Calculated properties

| Crystal | Space group | Method | Average volume per atom [Å3/atom] |
|---|---|---|---|
| Hf2BC | No. 38 | rev-vdW-DF2 | 12.1 |